Crystal  Symmetry  System  Method  Remark  Ionization potential (IP) [eV]
TiPtSe2Te2  Cm  sheet, 3 layers  r2SCAN+D3(BJ)  doubtful  4.80